Calculated properties

monoclinic HfO2 [P21/c], Mo on Hf's site, charge -2, spin 1, about C1 symmetry, nucleus: O with 3 Hf at 2.08 to 2.23 Å and 1 Mo at 2.29 Å, 2.29 Å from the atom with the most spin; r2SCAN on HSE06 geometries (remark: this charge is never the stable one); e²qQ/h for ¹⁷O: -1.59 MHz; integrated spin magnetization in the atom's Voronoi volume: 0.026 electrons